DFT results

compound	symmetry	method	unscreened plasma frequency [eV]	Fermi velocity vF (rms) [×10⁵ m/s]	ρ0 × λ [×10⁻¹⁶ Ω m²]	minimum plasma frequency [eV]	max. plasma freq. [eV]	resistivity–mean free path product along the best axis [×10⁻¹⁶ Ω m²]
Al3 Au1 Si2 Sr3	No. 189	r²SCAN	1.93	4.78	63.9	1.93	1.94	59.0
Br3 Ce3 O6 Ta1	No. 176	r2SCAN+U	0.22	0.14	172	0.20	0.23	171